Computed values

[r2SCAN meta-GGA] polar orthorhombic (Pca21) HfO2 with Al on 12.5% of the cation sites, Ge on 6.25% of the cation sites and compensating vacancies on 3.12% of the O sites, stress-free, one quasi-random Hf26Al4Ge2O62 cell, uniform polarization reversal through the tetragonal structure (remark: not checked against measurements; the polar phase is strongly distorted; the tetragonal structure is distorted): barrier height for polarization switching = 37.5 meV per formula unit, energy difference between the reversed and initial states at fixed dopant positions = 22.9 meV per formula unit, P_s = ΔP/2 along the c axis = 30.0 μC cm⁻²
[r²SCAN+rVV10] polar orthorhombic (Pca21) HfO2 with Co on 3.12% of the cation sites and compensating vacancies on 1.56% of the O sites, zero external stress, single Hf31CoO63 SQS cell, concerted ferroelectric switching via tetragonal geometry (remark: not checked against measurements): barrier height for polarization switching = 67.1 meV per formula unit, energy difference between the reversed and initial states at fixed dopant positions = 9.9 meV per formula unit, P_s = ΔP/2 along the c axis = 50.2 μC cm⁻²
[HSE06 on r²SCAN+rVV10 geometries] Pca2₁ HfO2 with 3.12% La on cation sites and 1.56% F on anion sites, σ = 0, Hf31LaO63F SQS (one configuration), lowest path found for P reversal of 32 f.u., no constraint on the path (remark: not checked against measurements): barrier height for polarization switching = 69.6 meV per formula unit
[r2SCAN meta-GGA] Pca2₁ Hf0.5Zr0.5O2 with Al on 6.25% and Ta on 6.25% of the cation sites, zero external stress, single Hf14Zr14Al2Ta2O64 SQS cell, concerted ferroelectric switching via tetragonal geometry (remark: not checked against measurements; the tetragonal structure is distorted): barrier height for polarization switching = 37.0 meV per formula unit, energy difference between the reversed and initial states at fixed dopant positions = 3.7 meV per formula unit, P_s = ΔP/2 along the c axis = 45.6 μC cm⁻²
[r²SCAN+rVV10] polar orthorhombic (Pca21) Hf0.5Zr0.5O2 with Sb on 6.25% of the cation sites and compensating vacancies on 1.56% of the O sites, stress-free, one quasi-random Hf15Zr15Sb2O63 cell, uniform polarization reversal with the polar and spacer layers swapping roles (remark: not checked against measurements; another path to the same state is lower): barrier height for polarization switching = 96.1 meV per formula unit
[r2SCAN meta-GGA] polar orthorhombic (Pca21) ZrO2 with Mg on 3.12% of the cation sites and compensating vacancies on 1.56% of the O sites, (111) film under +1% biaxial strain, one quasirandom Zr31MgO63 supercell, lowest of the unconstrained polarization-reversal paths found, 32 f.u. reversed (remark: not checked against measurements; its saddle is one of uniform reversal): barrier height for polarization switching = 23.3 meV per formula unit
[r²SCAN+rVV10] wurtzite AlN with B on 16.7% of the cation sites, with the dopants filling adjacent basal planes in turn, stress-free, Al40B8N48 cell, lowest unconstrained path found for polarization reversal in 48 formula units (remark: not checked against measurements): barrier height for polarization switching = 79.2 meV per formula unit
[DFT (PBEsol)] Al-doped ferroelectric orthorhombic HfO2 (Pca2_1, 12.5% of cation sites) with charge-compensating vacancies on 3.12% of the O sites and the dopants successively filling adjacent cation planes perpendicular to the a axis, mechanically free, Hf28Al4O62 cell, lowest of the unconstrained pathways found for reversing the polarization of 32 formula units (remark: not checked against measurements): barrier height for polarization switching = 21.3 meV per formula unit